We ran HSE06 + transition-state theory with a kT/h prefactor on a Si dangling bond (backed by two Si and one O) near the interface of HfO2/SiO2 on Si(001) (0.5 Å into the Si from interface 4, the lower (001) face of Si against SiO2, total charge 0, reaction: Si• + H2O → Si-OH + H) (remark: one path at one site in one model; the molecule starts bonded to another atom; the released atom ends up bonded, not free; not checked against measurements) and found that its log10 kf (kf in s⁻¹, ZPE-corrected) at 125 °C is -3.0 and its log10 kf (kf in s⁻¹, ZPE-corrected) at 400 °C is 3.7.

We ran HSE06 + transition-state theory with a kT/h prefactor on a dangling bond of O3≡Si• type near the SiO2/Si0.75Ge0.25(001) interface (Si0.75Ge0.25 strained to Si) (3.6 Å into the amorphous SiO2 from interface 2, total charge 0, reaction: Si-H + H′2 → Si-H′ + HH′) (remark: one path at one site in one model; this method missed its lab check) and found that its log10 kf (kf in s⁻¹, ZPE-corrected) at 125 °C is -16.5, its log10 kf (kf in s⁻¹, ZPE-corrected) at 400 °C is -4.3, its log10 of the reverse-reaction rate per second with zero-point vibrational energy correction, 125 °C is -22.0 and its log10 of the reverse-reaction rate per second with zero-point vibrational energy correction, 400 °C is -7.5.

When V_O near the a-Al2O3/a-InGaZnO4 interface (1.6 Å into the amorphous InGaZnO4 from interface 2, total charge 0, reaction: the O vacancy + H2 → 2 H on its cations) is calculated with r2SCAN + transition-state theory with a kT/h prefactor (remark: one path at one site in one model; not checked against measurements), the log10 kf (kf in s⁻¹, ZPE-corrected) at 125 °C is -0.6, the log10 kf (kf in s⁻¹, ZPE-corrected) at 400 °C is 5.1, the log10 of the reverse-reaction rate per second with zero-point vibrational energy correction, 125 °C is 2.0 and the log10 of the reverse-reaction rate per second with zero-point vibrational energy correction, 400 °C is 6.7.

When an O vacancy near the interface of amorphous HfO2 on amorphous In3GaZn2O8 (6.3 Å into the amorphous In3GaZn2O8 from interface 2, total charge 0, reaction: the O vacancy + H2 → 2 H on its cations) is calculated with HISS + transition-state theory with a kT/h prefactor (remark: one path at one site in one model; may include a change elsewhere in the stack; not checked against measurements), the log10 kf (kf in s⁻¹, ZPE-corrected) at 125 °C is 4.2, the log10 kf (kf in s⁻¹, ZPE-corrected) at 400 °C is 8.0, the log10 of the reverse-reaction rate per second with zero-point vibrational energy correction, 125 °C is -2.7 and the log10 of the reverse-reaction rate per second with zero-point vibrational energy correction, 400 °C is 3.9.

When a Si DB backed by three C atoms near the 4H-SiC(11-20)/SiO2 interface (0.8 Å into the 4H-SiC from interface 2, total charge +1, reaction: Si-H + H on an anion → bare Si + H2) is calculated with r2SCAN + transition-state theory with a kT/h prefactor (remark: one path at one site in one model; the H2 is bound to the site; the same calculation in HSE06 missed its lab check), the log10 kf (kf in s⁻¹, ZPE-corrected) at 125 °C is 2.4 and the log10 kf (kf in s⁻¹, ZPE-corrected) at 400 °C is 6.9.

We ran RPBE + transition-state theory with a kT/h prefactor on an O vacancy defect near the interface of an amorphous Al2O3 film with a β-Ga2O3(-201) substrate (1.1 Å into the β-Ga2O3 from interface 1, total charge 0, reaction: the O vacancy + H2 → 2 H on its cations) (remark: one path at one site in one model; not checked against measurements) and found that its log10 kf (kf in s⁻¹, ZPE-corrected) at 125 °C is 10.5, its log10 kf (kf in s⁻¹, ZPE-corrected) at 400 °C is 11.7, its log10 of the reverse-reaction rate per second with zero-point vibrational energy correction, 125 °C is 0.2 and its log10 of the reverse-reaction rate per second with zero-point vibrational energy correction, 400 °C is 5.6.

We ran HSE06 + transition-state theory with a kT/h prefactor on an O vacancy near the interface of amorphous HfO2 on amorphous InGaZn4O7 (2.9 Å into the amorphous InGaZn4O7 from interface 2, total charge +1, reaction: H in the O vacancy → the vacancy + H on a nearby anion) (remark: one path at one site in one model; an end point may not be fully relaxed; may include a change elsewhere in the stack; more than one step, with one saddle converged; not checked against measurements) and found that its log10 kf (kf in s⁻¹, ZPE-corrected) at 125 °C is 0.5, its log10 kf (kf in s⁻¹, ZPE-corrected) at 400 °C is 5.8, its log10 of the reverse-reaction rate per second with zero-point vibrational energy correction, 125 °C is 5.3 and its log10 of the reverse-reaction rate per second with zero-point vibrational energy correction, 400 °C is 8.7.

We ran RPBE + transition-state theory with a kT/h prefactor on a Si dangling bond (backed by three Si, a centre of the Pb family) near the interface of SiO2 on Si(001) (model 4) (1.3 Å into the Si from interface 1, total charge 0, reaction: Si• + H2 → Si-H + H) (remark: one path at one site in one model; the released atom ends up bonded, not free; the same calculation in HSE06 missed its lab check) and found that its log10 kf (kf in s⁻¹, ZPE-corrected) at 125 °C is 8.9, its log10 kf (kf in s⁻¹, ZPE-corrected) at 400 °C is 10.8, its log10 of the reverse-reaction rate per second with zero-point vibrational energy correction, 125 °C is 9.7 and its log10 of the reverse-reaction rate per second with zero-point vibrational energy correction, 400 °C is 11.2.